Simulation summary

HSE06 on r²SCAN geometries run on amorphous ternary oxide containing indium and zinc in a mole ratio of 1 to 1, O atom (bonded to 3 In and 1 Zn; 3.87 Å from the defect) at an O vacancy (charge 0; the missing O was bonded to 1 In and 3 Zn; nearest metals In at 1.9 Å, Zn at 2.0 Å, Zn at 2.3 Å, Zn at 2.4 Å and In at 2.9 Å) (remark: such values missed their lab check; a learned potential made the glass; it may ionize in a larger cell) finished: quadrupole coupling C_Q of ¹⁷O = -3.33 MHz
LAK on r²SCAN geometries run on amorphous 1:1:4 indium-gallium-zinc oxide, O atom (bonded to 1 Ga and 3 Zn; 2.98 Å from the defect) at an O vacancy (charge +2; the missing O was bonded to 1 In and 3 Zn; nearest metals Zn at 1.8 Å, Zn at 2.0 Å, Zn at 2.2 Å, In at 2.4 Å and Ga at 3.5 Å) (remark: such values missed their lab check; a learned potential made the glass) finished: quadrupole coupling C_Q of ¹⁷O = -2.06 MHz
r2SCAN meta-GGA run on amorphous 1:1:2 indium-gallium-zinc oxide, O atom (bonded to 2 In and 1 Zn; 3.42 Å from the defect) at an O vacancy (charge 0; the missing O was bonded to 2 In and 2 Zn; nearest metals Zn at 1.6 Å, In at 1.9 Å, In at 2.4 Å, Zn at 2.6 Å and Ga at 3.3 Å) (remark: such values missed their lab check; a learned potential made the glass) finished: quadrupole coupling C_Q of ¹⁷O = 3.80 MHz, field-gradient asymmetry η = 0.22
HSE06 on r²SCAN geometries run on amorphous 1:4:1 indium-gallium-zinc oxide, O atom (bonded to 2 Ga and 1 Zn; 3.43 Å from the defect) at an O vacancy (charge +2; the missing O was bonded to 2 Ga and 2 Zn; nearest metals Ga at 2.0 Å, Zn at 2.4 Å, Ga at 2.8 Å, Zn at 2.9 Å and Zn at 3.3 Å) (remark: such values missed their lab check; a learned potential made the glass) finished: quadrupole coupling C_Q of ¹⁷O = 3.40 MHz